[PET-OMat-S (machine-learned potential)] Bi2Sb3AsSe2Te7, sheet: enthalpy of mixing from the two-dimensional end members Bi2Sb4Se2Te7 and Bi2As4Se2Te7 of the same structure type = 5.765 meV/atom